DFT results

At the HSE06 hybrid DFT level, Ni$_3$Pb in Pm$\bar{3}$m (in the unit cell of Pt$_3$Pb) (remark: without LO-TO splitting) shows a maximum zone-center phonon frequency (no LO-TO splitting) of 126 cm^-1. At the PBEsol+U level, Sr$_2$ZrMnO$_6$ in Fm$\bar{3}$m (remark: not the ground state) shows a magnetic moment of 0.30 μB/atom. According to MACE-MPA-0+D3(BJ) (machine-learned potential), BiSb3Si2O10 in P1 has a V/N of 13.8 Å³/atom. According to N12-SX, As$_2$Se$_3$ in R$\bar{3}$m (biaxial ε$_∥$ = +3.6%, (0001) plane) has a calculated band gap of 0.52 eV. In experiments on unstrained As2Se3 (amorphous), the optical gap is 1.8 eV (bulk glass). At the HSE06 hybrid DFT level, TiV$_2$Cr in P4/mmm shows a density of states within about 0.2 eV of the Fermi energy of 0.960 states/eV per atom and a Fermi velocity averaged over the Fermi surface of 3.550 10⁵ m/s. At the DFT (PBEsol) level, PbSnTeSe in P2$_1$/m (shear strain of +3.6% between the [100] and [010] directions) shows a strain energy per atom of 3.612 meV atom⁻¹ and a shear stress of 1.097 GPa. According to PET-MAD-S 1.6 (machine-learned potential), HfZr$_4$Ag in P4/mmm has a lowest zone-centre optic mode frequency (negative when imaginary) of 64.89 cm^-1. According to DFT (PBEsol), Lu$_2$Se$_3$ in P2$_1$/m (remark: doubtful) has an orientationally averaged electronic relative permittivity ε$_r$,∞ of 9.416 and a mean long-wavelength refractive index of 3.068. At the PET-OMAD-S (machine-learned potential) level, LaPdZnSi$_2$ in I$\bar{4}$m2 shows a single-crystal elastic constant C44 of 69.96 GPa, a Voigt-Reuss-Hill Poisson ratio ν$_{VRH}$ of 0.276, a longitudinal sound speed in the polycrystalline material of 5.148 km s⁻¹, a polycrystalline transverse sound velocity of 2.862 km s⁻¹ and an elastic Debye temperature θ$_D$ of 364.3 K. According to MS-PBEl, ordered Ir$_2$Ge$_{0.5}$Si$_{0.5}$ in P4/mmm has a heat of formation of -0.19 eV atom⁻¹. According to r2SCAN meta-GGA, Mg$_5$ZnO$_6$ in R32 has a calculated band gap of 3.39 eV. At the r2SCAN meta-GGA level, Ba$_2$Fe$_2$OSe$_2$F$_2$ in I4/mmm shows a magnetic moment of 0.89 μB/atom.